formula	case	theory	remark	binding energy (positive if bound) relative to interstitial F 4.5 Å into the β-Ga2O3 (Fermi level at the VBM of β-Ga2O3) [eV]	binding energy (positive if bound) relative to interstitial F 4.5 Å into the β-Ga2O3 (Fermi level at mid-gap of β-Ga2O3) [eV]	binding energy (positive if bound) relative to interstitial F 4.5 Å into the β-Ga2O3 (Fermi level at the CBM of β-Ga2O3) [eV]
V_O + F near the interface of amorphous Al2O3 on beta-Ga2O3(-201)	6.0 Å inside β-phase Ga2O3 from interface #1	r2SCAN	one site in one model; not checked against measurements	4.41	4.41	2.94